SiO2 on polar 4H-SiC surfaces, Si atom (bonded to 4 C at 1.84 to 1.92 Å; bonded to the added C; 5.7 Å into the 4H-SiC from the interface at the Si face (0001) of 4H-SiC) at interstitial C (charge +2; 6.8 Å into the 4H-SiC from the interface at the Si face (0001) of 4H-SiC) in a stack | HSE06 (remark: one small model of the interface) | IAO atomic charge of silicon in the electronic ground state 1.11 e
Si3N4 with an overlayer of SiO2, Si atom (bonded to 4 N at 1.73 to 1.80 Å; 1.7 Å from the defect's centre; 3.8 Å into the amorphous Si3N4 from the interface) at an N dangling bond (backed by two Si) (charge 0; spin moment 1 μB; 4.4 Å into the amorphous Si3N4 from the interface) in a stack | HSE06 (remark: one small model of the interface) | IAO atomic charge of silicon in the electronic ground state 1.49 e